Calculated properties

At the GGA-PBEsol level, GaAlBP3 in P3m1 (remark: doubtful) shows an average electronic part of the relative permittivity of 9.960 and an orientationally averaged refractive index in the long-wavelength limit of 3.156.
At the r²SCAN+D3(BJ) level, Mg3GeSe4 in I-42m shows a formation enthalpy of -1.0 eV atom⁻¹.
At the r²SCAN level, Y3Lu3Ru4In2 in I4/mmm shows a ρ_calc of 9.314 g/cm^3, an avg. NN distance r_NN of 2.944 Å, a unit-cell parameter a of 4.835 Å, a c lattice constant of 21.74 Å, an average bond length from Y to its 13 closest atoms of 3.161 Å and an average bond length from Lu to its 13 closest atoms of 3.163 Å.
At the GGA-PBEsol level, Zr3AgZn2 in P4/mmm shows an atomic volume of 18 Å^3/atom.
According to LAK, ordered Al0.75In0.25Sb in P-43m has a formation enthalpy of -0.3 eV atom⁻¹.
According to vdW-DF2, manganese gallium oxide in P-3m1 (remark: not the ground state; doubtful: it includes the strain energy of another functional's geometry) has a formation enthalpy of -1.9 eV atom⁻¹.
According to MACE-MPA-0 (machine-learned potential), SrMgO2 in P4/nmm has a formation enthalpy of -2.7 eV atom⁻¹.
At the PBEsol+DMFT level, Y3PdAg2 in P4/mmm shows a computed bandgap energy of 0.0 eV.
According to GGA-PBEsol, AlIrZn2 in I-4m2 has an orientationally averaged ρλ figure of merit of 13.46 10⁻¹⁶ Ω m², an in-plane ρ_0 × λ (⊥ c) of 11.50 10⁻¹⁶ Ω m², a c-axis resistivity–mean free path product of 20.38 10⁻¹⁶ Ω m², a Voigt-Reuss-Hill Poisson ratio ν_VRH of 0.298, a polycrystalline P-wave velocity of 5.109 km s⁻¹ and a transverse acoustic velocity v_T in polycrystalline form of 2.740 km s⁻¹.
According to GFN1-xTB (tight binding), B4N3P in Cm has a polycrystalline P-wave velocity of 13.72 km s⁻¹, a transverse acoustic velocity v_T in polycrystalline form of 8.605 km s⁻¹ and a Debye characteristic temperature from elastic data of 1450 K.
At the r²SCAN level, PtGeSe in Pca21 shows a lowest optical-branch frequency at the BZ center (negative for an imaginary mode) of 100.9 cm^-1, an average κ_L at 300 K of 14.97 W m⁻¹ K⁻¹ and an isotropic average of the lattice thermal conductivity tensor at 300 K in the absence of isotopic disorder of 15.45 W m⁻¹ K⁻¹.
At the r²SCAN level, Ni3AuSn2 in P6/mmm shows a room-temperature resistivity of 10 micro-ohm cm.